Calculated properties

## AlI3 adsorbed on Al-terminated θ-CuAl2(001) precovered with 8.2 Cl per nm², 1.46 nm² cell
rev-vdW-DF2 results
remark: the surface itself rearranges; the layer rearranges into a higher form than its reference, and a lower one may exist
d(I_ads–Al_surf), shortest: 2.86 Å
r_max(Al–I), adsorbate-internal bonds: 2.64 Å